DFT results

Compound  Case  Method  Remark  Ground-state QTAIM charge of Ta [e]  Bader charge on core-ionised Ta, counting the hole's positive charge [e]
TaN(100) (cubic, clean, distorted)  surface Ta atom (bonded to 5 N, and to Cl and Mo of the adsorbate; 0.4 Å below the adsorbate-free surface's top heavy atom; one of 2 alike) beside intact adsorbed MoCl5, areal coverage of 0.65 per square nanometer  r2SCAN on r2SCAN+rVV10 geometries  the thin slab distorts; the surface is metastable, as it has a lower form; may be in another magnetic state  1.94  1.45
pristine tantalum (110) substrate  surface Ta atom (bonded to 10 Ta, and to Si of the adsorbate; level with the adsorbate-free surface's top heavy atom) beside reacted SiH3(NiPr2) (split into C6H14NSi (on Ta) and 3 × H (on Ta)), areal coverage of 0.81 per square nanometer  r2SCAN on r2SCAN+rVV10 geometries  other products may be lower  0.01  -0.75